| compound | symmetry | system | theory | G-modulus [GPa] | modulus of elasticity [GPa] |
|---|---|---|---|---|---|
| LaFe2Al2B | P4/mmm | - | GGA-PBE | 92 | 221 |
| ZrTi3Be3Si3 | Amm2 | - | r2SCAN meta-GGA | 96 | 235 |
| RbBaInThTe5 | Cmc2_1 | - | r2SCAN+rVV10 | 13.5 | 33.9 |
| Eu2Si2O7 | C2/m | - | r2SCAN meta-GGA | 48 | 130 |
| Li3Tc3Ir4Ag2 | P-6m2 | - | r2SCAN meta-GGA | 62 | 163 |
| MgPdHg | P-3m1 | - | r2SCAN meta-GGA | 18 | 50 |
| V3MoSiB4 | Pmmn | - | GGA-PBE | 208 | 494 |
| La4Ti3O12 | R-3 | - | GGA-PBE | 67 | 175 |
| LaCl2F | C2/c | without spin polarization | r2SCAN meta-GGA | 19 | 50 |
| zircon-type NbBO4 | - | - | r2SCAN meta-GGA | 158 | 399 |
| TaFeB | P-62m | - | GGA-PBE | 172 | 426 |
| LuNi3Zn2 | P6/mmm | - | r2SCAN meta-GGA | 72 | 184 |